Calculated properties

Within DD-RSH-CAM, a bismuth dopant on an aluminum site in cubic InAl₃As₄ (P4̄3m) (atomically ordered alloy) is found to have a distance from the Bi atom to its nearest neighbour, As (charge +2) of 2.68 Å and a displacement of the Bi atom from the lattice site (charge +2) of 0.00 Å.